Formula, Space group, Theory, Energy of formation [eV/atom]
Cs3Al2H5, Amm2, DFT-HSE06, -0.19